With optB88-vdW//rev-vdW-DF2, we obtain for SiH3Cl adsorbed on Si-terminated Mo3Si(110) precovered with 5.9 I per nm² (1.35 nm² cell) (remark: the same calculation in rev-vdW-DF2 missed its lab check on clean surfaces) an E_ads (negative if bound) of -0.30 eV. Calculations on a Zn atom (bonded to 4 O; 3.14 Å from the defect) at interstitial H (charge -1; as a hydroxyl; nearest metals Zn at 2.4 Å, Zn at 2.6 Å, Zn at 2.6 Å, Zn at 2.6 Å and Zn at 2.7 Å) in amorphous gallium zinc oxide with an atomic Ga:Zn ratio of 1:2 with LAK on r2SCAN geometries (remark: such values missed their lab check; a learned potential made the glass; metals trap two of the electrons, and in HSE06 such forms are almost never as stable as charge +1; includes a lasting rearrangement of the glass) yield a zinc-67 quadrupolar coupling C_Q of 18.9 MHz. With r2SCAN+rVV10, we obtain for the reaction Si-O + HBr → Si-Br + H-O of one molecule with one Si-O bond in amorphous SiO2 network averaging 1/6 OH group per Si atom (model stoichiometry Si36O75H6) (for one 1.63 Å Si–O bond chosen for its low-energy transition state, attacked Si coordinated by 4 O, leaving O by 2 Si, Si–O–Si angle 136°) (remark: the glass is a bond-switching model) a ΔE_ZPE (free gas + empty glass → pre-reactive complex) of 0.04 eV and a ΔZPE of reaction (vs. free molecule + bare glass) of 0.13 eV. Calculations on a C atom (bonded to H, C and 2 Co, and to 3 Mo of the surface) of intact adsorbed dicobalt hexacarbonyl tert-butylacetylene on adsorbate-free Mo (110) facet (adsorbate coverage of 0.65 per nm²) with r2SCAN+rVV10 (remark: partly dissociated, with a bond stretched by over 18%) yield a height above the topmost non-hydrogen atom of the adsorbate-free surface of 1.8 Å.